Calculated properties

Q: What does HISS give for Hf$_\text{Zr}$ (3-fold site) in Zr$_3$AlC$_2$ MAX phase (1 out of 24)?
A: The density of states N(E) averaged over approximately E$_F$ ± 0.4 eV is 0.205 states/eV per atom.

Q: What does hybrid DFT (HSE06) give for Cd substituting for Ta (site 2 of 2) in 6R-TaS2 [R3m] (1 in 8)?
A: The density of states N(E) averaged over approximately E$_F$ ± 0.4 eV is 0.352 states/eV per atom.

Q: What does hybrid DFT (HSE06) give for neutral Si$_\text{Pt}$ in Nb2 Pt1 Si2 [P4/mbm] (calculated in a cell of 30 atoms)?
A: The density of states N(E) averaged over approximately E$_F$ ± 0.4 eV is 0.424 states/eV per atom.

Task: estimate the DFT (r2SCAN) result for Rh1 Ru3 Zr4 [Amm2].
Answer: density of states N(E) averaged over approximately E$_F$ ± 0.4 eV 0.555 states/eV per atom

Q: What does hybrid DFT (HSE06) give for Ru1 Ta2 [Fmmm] (remark: doubtful: the average over energy may be far from the value at the Fermi level itself, and can even change the other way)?
A: The density of states N(E) averaged over approximately E$_F$ ± 0.4 eV is 0.568 states/eV per atom.

Task: estimate the DFT (PBEsol) result for Be$_\text{Al}$ in Al [I4/mmm] (1 out of 36).
Answer: density of states N(E) averaged over approximately E$_F$ ± 0.4 eV 0.372 states/eV per atom

Task: estimate the DFT (r2SCAN) result for neutral Ta$_\text{Mo}$ in Mo1 Ta7 [R$\bar{3}$m] (calculated in a cell of 32 atoms).
Answer: density of states N(E) averaged over approximately E$_F$ ± 0.4 eV 1.105 states/eV per atom

Q: What does HISS give for Zn$_\text{Ag}$ in Ag1 Au1 Zr2 [I4/mmm] (1 out of 8)?
A: The density of states N(E) averaged over approximately E$_F$ ± 0.4 eV is 0.869 states/eV per atom.

Q: What does DFT (r2SCAN) give for Ba$_\text{Hf}$ in Hf2 Si1 [I4/mcm] (1 out of 16)?
A: The density of states N(E) averaged over approximately E$_F$ ± 0.4 eV is 0.517 states/eV per atom.

Q: What does DFT (r2SCAN) give for Sr2Au4AgZn3 [P-4m2]?
A: The density of states N(E) averaged over approximately E$_F$ ± 0.4 eV is 0.364 states/eV per atom.

Task: estimate the hybrid DFT (HSE06) result for Al2 Pt8 Rh1 [C2/m].
Answer: density of states N(E) averaged over approximately E$_F$ ± 0.4 eV 0.562 states/eV per atom

Task: estimate the hybrid DFT (HSE06) result for neutral Si$_\text{Ti}$ in Si1 Ti1 Zr1 [P31m] (calculated in a cell of 27 atoms).
Answer: density of states N(E) averaged over approximately E$_F$ ± 0.4 eV 0.409 states/eV per atom

Task: estimate the DFT (PBEsol) result for Nb$_\text{Ti}$ in Cu2 Ti1 [P6/mmm] (1 out of 9).
Answer: density of states N(E) averaged over approximately E$_F$ ± 0.4 eV 0.638 states/eV per atom

Q: What does hybrid DFT (HSE06) give for Sr$_\text{Ba}$ (6-fold site) in Au1 Ba8 N2 [C2/m] (x_Sr = 6.25%)?
A: The density of states N(E) averaged over approximately E$_F$ ± 0.4 eV is 0.699 states/eV per atom.

Task: estimate the DFT (r2SCAN) result for neutral V$_\text{Ba}$ in Ba1 Sr1 Zn2 [P4/mmm] (calculated in a cell of 32 atoms).
Answer: density of states N(E) averaged over approximately E$_F$ ± 0.4 eV 0.817 states/eV per atom

Q: What does EV93 give for Co2 Cr1 Fe1 [C2/m]?
A: The density of states N(E) averaged over approximately E$_F$ ± 0.4 eV is 1.288 states/eV per atom.

Q: What does DFT (LDA) give for Ba1 P2 Rh1 Ru1 [I$\bar{4}$m2]?
A: The density of states N(E) averaged over approximately E$_F$ ± 0.4 eV is 0.415 states/eV per atom.

Task: estimate the r2SCAN+SOC result for Au$_\text{Ag}$ in Ag1 Pd1 Y2 [Fm$\bar{3}$m] (1 out of 8).
Answer: density of states N(E) averaged over approximately E$_F$ ± 0.4 eV 0.641 states/eV per atom

Q: What does SG4 give for neutral V$_\text{Sn}$ (4-fold site) in Ca2 Pt4 Sn3 Zn1 [P$\bar{4}$m2] (calculated in a cell of 30 atoms)?
A: The density of states N(E) averaged over approximately E$_F$ ± 0.4 eV is 0.504 states/eV per atom.

Task: estimate the r2SCAN+SOC result for Y$_\text{Lu}$ in B2 Co3 Lu1 [P6/mmm] (1 out of 6).
Answer: density of states N(E) averaged over approximately E$_F$ ± 0.4 eV 0.559 states/eV per atom

Q: What does DFT (r2SCAN) give for Se substituting for S (site 5 of 8) in TaNb2WS8 [R3m] (1 in 24)?
A: The density of states N(E) averaged over approximately E$_F$ ± 0.4 eV is 0.507 states/eV per atom.

Q: What does hybrid DFT (HSE06) give for Ta3NbW2Ru2 [Pmm2] (remark: doubtful: the average over energy may be far from the value at the Fermi level itself, and can even change the other way)?
A: The density of states N(E) averaged over approximately E$_F$ ± 0.4 eV is 0.301 states/eV per atom.

Task: estimate the DFT (r2SCAN) result for neutral Rh$_\text{i}$ in Pd1 Rh2 Y5 [Fmmm] (calculated in a cell of 32 atoms).
Answer: density of states N(E) averaged over approximately E$_F$ ± 0.4 eV 0.745 states/eV per atom

Q: What does r2SCAN+D3(BJ)-ATM+SOC give for a neutral Cu vacancy (11-fold site) in Cu3In2 [P-3m1] (45-atom cell)?
A: The density of states N(E) averaged over approximately E$_F$ ± 0.4 eV is 0.221 states/eV per atom.